Calculated properties

Q: What does r2SCAN+D3(BJ) give for an atomically thin sheet of Bi₅SbSe₃Te₆ [Cm] (2-layer)?
A: The avg. NN distance r_NN is 2.998 Å, the thickness between the outermost atoms is 17.78 Å and the average interlayer spacing is 10.31 Å.

Task: estimate the LDA result for Ti₅AlSn₂ [I4/mcm] (remark: doubtful: it includes the strain energy of another functional's geometry).
Answer: ΔE_f -0.40 eV/atom

Task: estimate the PBEsol result for Nb₃VMo₂Si₂ [Pmm2].
Answer: compression modulus 222 GPa

Q: What does TM give for a neutral tellurium-on-bromine antisite defect (Te_Br) in Tl₅Te₂Br [I4/mcm] (supercell size: 32 atoms, reference: pure elements) (remark: doubtful: it includes the strain energy of another functional's geometry)?
A: The E_f is 1.49 eV.

Q: What does HSE06+D3(BJ) give for Hf₂PtS₆ [P3̄m1]?
A: The calculated largest eigenvalue gap in the neighborhood of the Fermi level is 1.123 eV and the calculated highest occupied to lowest unoccupied eigenvalue gap is 1.123 eV.

Task: estimate the r²SCAN result for a bismuth substitutional on barium (Bi_Ba) in Ba₂NbIrO₆ [Fm3̄m] (1 of 8 replaced).
Answer: a-axis length 8.149 Å, doped-site bond distance d_avg, averaged over the 12 nearest neighbours 2.859 Å and per-atom volume change ΔV/V_0 0.952 %

Q: What does r²SCAN give for a Zr₂Ni₄ZnAl(101̄0) slab [P3̄m1] (film thickness 14.1 Å)?
A: The workfunction is 3.75 eV.

Q: What does r²SCAN give for a neutral Cr-on-W antisite in WCrB [Pnma] (24-atom cell, from the pure elements)?
A: The E_f is 0.66 eV.

Q: What does PBEsol give for Ti₃NbNi₄ [I4mm]?
A: The ΔE_f is -0.30 eV/atom.

Q: What does r2SCAN+D3(BJ)-ATM give for the (101) surface of Ba3In2O4S2 [I4/mmm] (12.7 Å film)?
A: The VBM depth below vacuum is 4.69 eV.

Q: What does r2SCAN+D3(BJ) give for ordered In₂S₁.₅SeTe₀.₅ [Cm]?
A: The a-axis length is 6.958 Å, the length of lattice vector b is 3.906 Å and the lattice parameter c is 18.91 Å.

Task: estimate the PBEsol result for an osmium substitutional on iron (Os_Fe) in FeSi [Pm3̄m] (doped with 6.25% osmium).
Answer: DOS within ~0.4 eV of E_F 0.473 states/eV per atom

Q: What does PET-MAD-S 1.6 (machine-learned potential) give for Pd₄AuIn [C2/m]?
A: The lowest Γ-point phonon frequency excluding acoustic modes (imaginary reported as negative) is 91.94 cm^-1.

Q: What does PBEsol give for an Y₂BiSbO₈(010) slab [Cmmm] (film thickness 3.6 Å)?
A: The surface energy is 0.92 J/m2.

Q: What does r²SCAN give for a neutral O vacancy (site 2 of 2) in SrYCr2O8 [I-4m2] (36-atom cell, from the pure elements) (remark: doubtful: it includes the strain energy of another functional's geometry)?
A: The E_f is 3.71 eV.

Task: estimate the SOGGA result for a LaNiO₆I(112̄0) slab [P312] (film thickness 10.4 Å).
Answer: magnetic moment 0.11 μB/atom

Task: estimate the PBEsol result for a palladium substitutional on copper (Pd_Cu) in TaPtCu₄ [F4̄3m] (1 of 16 replaced).
Answer: DOS within ~0.4 eV of E_F 0.460 states/eV per atom

Q: What does r²SCAN give for BaMg₆Zn₄ [P6̄m2] (remark: doubtful)?
A: The DOS within ~0.4 eV of E_F is 0.369 states/eV per atom.

Task: estimate the PBEsol result for RbCaVI₄Cl₂ [C2].
Answer: magnetic moment 0.22 μB/atom

Q: What does PBEsol give for a MnIr₂Ni₆(010) slab [P1̄] (film thickness 8.5 Å) (remark: not the ground state; doubtful: the cell isn't fully relaxed)?
A: The magnetic moment is 0.21 μB/atom.

Task: estimate the vdW-DF-C09 result for a HfTiMoNi(110) slab [P4mm] (film thickness 11.2 Å).
Answer: surface energy 2.62 J/m2

Q: What does PBEsol give for CaZnSO [Pmm2]?
A: The cell volume per atom is 16.8 Å³/atom.

Q: What does r²SCAN give for a neutral Ge vacancy in Li2CdGe [Fm-3m] (32-atom cell) (remark: doubtful)?
A: The DOS within ~0.4 eV of E_F is 0.276 states/eV per atom.

Q: What does r²SCAN give for a GdCoSi₃(100) slab [I4mm] (film thickness 6.0 Å)?
A: The magnetic moment is 1.43 μB/atom.